Al4BP5 (I-4m2), on the lattice of Ga4BP5 by HSE06 -> calculated smallest valence-to-conduction band gap at the same k-point 1.772 eV
Cd7Se3Te4 (R3m), +3.6% shear, axes [1-100] and [0001] by HSE06 -> calculated smallest valence-to-conduction band gap at the same k-point 1.013 eV